amorphous HfO2 with 6.7 OH/nm², reaction O-H* + EtI → O-C2H5* + HI (EtI = iodoethane), surface cell area 1.19 nm²
functional: rev-vdW-DF2//r2SCAN+rVV10
remark: r2SCAN+rVV10 missed its lab check on barriers; one patch of a glass that a learned potential made; the saddle may be that of another motion
activation barrier (from the adsorbed state): 1.10 eV
transition-state energy (relative to the separated reactants): 0.39 eV
largest barrier from a minimum on the path itself: 1.07 eV

H/Si(100)-(2×1) at one H per dimer atom, reaction Si-H* + Ru(PhEt)(Et-chd) → Si-Ru(Et-chd)(PhEt·H)* (Ru(PhEt)(Et-chd) = (1-ethyl-1,4-cyclohexadiene)(ethylbenzene)ruthenium), surface cell area 1.18 nm²
functional: rev-vdW-DF2//r2SCAN+rVV10
remark: r2SCAN+rVV10 missed its lab check on barriers; a higher saddle may lie on the way; a lower path may exist; crowded by its periodic images
activation barrier (from the adsorbed state): 1.09 eV
transition-state energy (relative to the separated reactants): 0.47 eV

α-cristobalite SiO2(101) with 4.9 single silanols per nm², etch step (*O)3SiBr + HF(g) → (*O)3SiF + HBr(g) (HF replacing Br), 1.63 nm² cell
functional: RPBE//r2SCAN+rVV10
remark: r2SCAN+rVV10 missed its lab check on barriers
activation barrier (from the adsorbed state): 1.58 eV
transition-state energy (relative to the separated reactants): 1.32 eV
reverse barrier (from the adsorbed products): 2.01 eV

bare TiN(100), reaction W(CO)6 → W(CO)5* + CO* at a full inhibitor layer of butanethiol (bound by BuSH → C4H9S* + ½ H2; 5.6 per nm²), 1.78 nm² cell
functional: optB88-vdW//r2SCAN+rVV10
remark: not checked against measurements; from a constrained structure, not a true saddle; its electronic state is in doubt; the inhibitors move aside, over an unknown barrier; the reference layer relaxed to a lower form
activation barrier (from the adsorbed state): 5.63 eV

amorphous Si3N4 with 4.3 NH2 and 4.3 NH per nm², reaction N-H* + APTES → N-Si(OEt)2(C3H8N)* + EtOH (APTES = (3-aminopropyl)triethoxysilane), 1.16 nm² cell
functional: ωB97M-V//r2SCAN+rVV10
remark: r2SCAN+rVV10 missed its lab check on barriers; a higher saddle may lie on the way; crowded by its periodic images; its edge-sharing tetrahedra may be unusually reactive; one patch of a glass that a learned potential made; the slab has a lower form
activation barrier (from the adsorbed state): 1.57 eV

bare In0.25Ga0.75N(10-10), reaction NH3(g) → NH2* + H* (dissociative adsorption; NH2 goes to the Ga atom and H to the N atom) at two bonded surface atoms (bare Ga and bare N), 1.39 nm² supercell
functional: ωB97M-V//r2SCAN+rVV10
remark: r2SCAN+rVV10 missed its lab check on barriers; one random arrangement of the alloy
activation barrier (from the adsorbed state): 0.93 eV
transition-state energy (relative to the separated reactants): -0.64 eV
reverse barrier: 1.42 eV

amorphous Al2O3 with 7.2 OH/nm², reaction O-[C3H9Si]* + Mo(NtBu)2(NMe2)2 → O-Mo(NtBu)2(NMe2)* + [C3H9Si]NMe2 (Mo(NtBu)2(NMe2)2 = bis(tert-butylimido)bis(dimethylamido)molybdenum) at a full inhibitor layer of (dimethylamino)trimethylsilane (bound by SiMe3(NMe2) + H* → SiC3H9* + C2H7N; 2.7 per nm²), less one molecule per cell,, surface cell area 1.11 nm²
functional: ωB97M-V//r2SCAN+rVV10
remark: not checked against measurements; crowded by its periodic images; one patch of a glass that a learned potential made; the slab has a lower form
activation barrier (from the adsorbed state): 1.52 eV

bare Cu(111) slab, reaction C8H17S* → C8H17* + S* at a full inhibitor layer of 1-octanethiol (bound by OctSH → C8H17S* + ½ H2; 6.1 per nm²), surface cell area 1.48 nm²
functional: rev-vdW-DF2//r2SCAN+rVV10
remark: r2SCAN+rVV10 missed its lab check on layers' densities and losses
activation barrier: 1.43 eV